Calculated properties

| Crystal | Symmetry | System | Theory | Mean distance to the nearest neighbour [Å] | Mean distance from the In site to its 15 nearest neighbours [Å] |
|---|---|---|---|---|---|
| Pt-In compound PtIn₂ | I4/mcm, #140 | at the lattice parameters of PtTl₂ | GGA-PBE | 2.934 | 3.424 |